{"compound": "splitting of CCH2CHCH(O)CHC* into co-products CHCH(O)CHC* and CH2C* on the (0001) face of ruthenium", "method": "harmonic transition-state theory on RPBE//rev-vdW-DF2", "log10 of the forward rate coefficient in s⁻¹ at 200 °C": 5.2, "log10 of the forward rate coefficient in s⁻¹ at 300 °C": 6.6, "log10 of the forward rate coefficient in s⁻¹ at 400 °C": 7.6, "log10 kb (s⁻¹ per site, unit coverages) at 300 °C": 5.8}